DFT results

When neutral V_Ge in Zr₅Ge₄ in P4₁2₁2, no. 92 (Wyckoff position 8b (0.14, 0.8, 0.92), in the Ge-rich limit) is calculated with r2SCAN, the formation energy E_f is 3.37 eV.
We ran r2SCAN on a neutral O vacancy in YTa7O19 in P-6c2 (site 4h at 1/3 2/3 0.17, O-rich) and found that its formation energy E_f is 4.69 eV.
When neutral V_Zn in ZnAlAsSe in R3m, no. 160 (Zn-rich regime) is calculated with r2SCAN, the formation energy E_f is 3.07 eV.
We ran r2SCAN on neutral V_Na in Na₅Tb₄Si₄O₁₆F in I4̄, no. 82 (under Na-rich growth conditions, 2a site at x = 0, y = 0, z = 0) and found that its formation energy E_f is 4.82 eV.
We ran r2SCAN on neutral V_O in In₆MoO₁₂ in R3̄, no. 148 (Wyckoff position 18f (0.02, 0.18, 0.88), in the O-rich limit) and found that its formation energy E_f is 3.30 eV.
When a neutral Se vacancy in 3R-MoSe2 in R3m (site 3a at 0 0 0.25, Se-rich) is calculated with r2SCAN+rVV10, the formation energy E_f is 3.01 eV.
We ran r2SCAN on neutral V_Te in Rb₂W₃O₉(TeO₃) in P31c, no. 159 (Te-rich regime) and found that its formation energy E_f is 5.73 eV.
We ran r2SCAN+rVV10 on neutral V_H in C₁₇H₁₅CdNO₆ in C2/c, no. 15 (Wyckoff position 8f (0.14, 0.41, 0.91), in the H-rich limit) and found that its formation energy E_f is 2.06 eV.
When neutral V_Nb in Ba₃SrNb₂O₉ in P6₃/m, no. 176 (Nb-rich regime) is calculated with r2SCAN, the formation energy E_f is 13.50 eV.
When neutral V_Ti in 1T-TiTe₂ (Ti-rich regime) is calculated with r2SCAN+rVV10, the formation energy E_f is 3.95 eV.
We ran r2SCAN on neutral V_Gd in GdTa₇O₁₉ in P6̄c2, no. 188 (Gd-rich regime) and found that its formation energy E_f is 13.78 eV.
We ran r2SCAN on a neutral Mg vacancy in Ba6Sr2Mg in C2/m (Mg-rich) and found that its formation energy E_f is 0.35 eV.
When a neutral Ba vacancy in rock-salt BaO in Fm-3m (Ba-rich) is calculated with r2SCAN, the formation energy E_f is 6.87 eV.
When neutral V_O in Sr₂ScWO₆ in R3̄, no. 148 (O-rich regime) is calculated with r2SCAN+U, the formation energy E_f is 5.93 eV.
We ran r2SCAN on neutral V_Si in Sc₇Si₂Te₂ in Imm2, no. 44 (Si-rich regime) and found that its formation energy E_f is 3.04 eV.
When neutral V_Co in cubic spinel CoFe₂O₄ (Co-rich regime) is calculated with r2SCAN+U, the formation energy E_f is 4.06 eV.
When a neutral N vacancy in NiAs-type MoN in P63/mmc (N-rich) is calculated with r2SCAN (remark: Another defect let the crystal relax to a form that is 27 meV per atom lower, so the crystal is unstable at 0 K, and these numbers are for the undistorted form), the formation energy E_f is 1.68 eV.
When neutral V_Ba in antiperovskite Ba₃SnO (Ba-rich regime) is calculated with r2SCAN+rVV10, the formation energy E_f is 1.86 eV.
When a neutral K vacancy in K2Ga3 in I4/mmm (site 4e at 0 0 0.39, K-rich) is calculated with r2SCAN, the formation energy E_f is 0.41 eV.
When neutral v_Ni in NiCo₄VS₈ in R3m, no. 160 (Ni-rich regime) is calculated with r2SCAN, the formation energy E_f is 0.82 eV.
We ran r2SCAN+U on neutral v_V in VO₂ in Pmma, no. 51 (2f site (0.25, 0.5, 0.73), under V-rich conditions) and found that its formation energy E_f is 5.98 eV.
We ran r2SCAN on neutral V_Si in YRu₂Si₂ in I4/mmm, no. 139 (Si-rich regime) and found that its formation energy E_f is 4.91 eV.
When a neutral La vacancy in delafossite LaCuO2 in R-3m (La-rich) is calculated with r2SCAN, the formation energy E_f is 11.09 eV.
We ran r2SCAN on neutral V_Zn in Zn₂Sc₂O₅ in R3m, no. 160 (under Zn-rich growth conditions, 3a site at x = 0, y = 0, z = 0) and found that its formation energy E_f is 6.29 eV.
We ran r2SCAN on neutral V_B in orthorhombic Fe₃B in Pnma, no. 62 (B-rich regime) and found that its formation energy E_f is 1.75 eV.
We ran r2SCAN on neutral V_S in thiospinel CoRh₂S₄ in Fd3̄m, no. 227 (S-rich regime) and found that its formation energy E_f is 2.96 eV.
When neutral V_W in AgInW₂O₈ in P2/c, no. 13 (W-rich regime) is calculated with r2SCAN, the formation energy E_f is 13.08 eV.
When neutral V_Zn in Cu₂ZnO₄ in Fd3̄m, no. 227 (Zn-rich regime) is calculated with r2SCAN, the formation energy E_f is 5.97 eV.
We ran r2SCAN on neutral V_Mn in MnCoP in Pnma, no. 62 (Mn-rich regime) and found that its formation energy E_f is 1.39 eV.
We ran r2SCAN on a neutral Co vacancy in Co5GaAl2B2 in P4/mbm (site 8j at 0.07 0.22 0.5, Co-rich) and found that its formation energy E_f is 1.25 eV.
When neutral V_B in YCo₁₂B₆ in R3̄m, no. 166 (B-rich regime) is calculated with r2SCAN, the formation energy E_f is 1.82 eV.
We ran r2SCAN on neutral V_Al in Cu2Sb-type MnAlGe in P4/nmm, no. 129 (Al-rich regime) and found that its formation energy E_f is 1.41 eV.